SrSiN2 (space group P21/c, No. 14) by r²SCAN → STH level depth 0.68 eV, self-trapped hole (STH) binding energy 0.05 eV
Rb2LaIO6 (space group R-3m) by r²SCAN → STH level depth 2.15 eV, self-trapped hole (STH) binding energy 0.73 eV
Bi2O2(SeO4) (space group C2/c, No. 15) by r²SCAN → STH level depth 0.91 eV, self-trapped hole (STH) binding energy 0.29 eV
delafossite YCuO2 (space group R-3m, No. 166) by r²SCAN → STH level depth 0.60 eV, self-trapped hole (STH) binding energy 0.17 eV